Simulation summary

Pb2STe (space group R-3m)
functional: PET-OMAD-S (machine-learned potential)
average lattice thermal conductivity at 300 K: 1.347 W m⁻¹ K⁻¹
lattice contribution to the thermal conductivity normal to the c axis at 300 K: 1.205 W m⁻¹ K⁻¹
lattice thermal conductivity in the c direction at 300 K: 1.630 W m⁻¹ K⁻¹
lattice thermal conductivity (κxx + κyy + κzz)/3 at 300 K with one isotope per element: 1.349 W m⁻¹ K⁻¹

In₅N₄P (space group R3m), uniaxially strained by -1.5% along [0001]
functional: GFN1-xTB (tight binding)
average volume per atom: 19.0 Å³/atom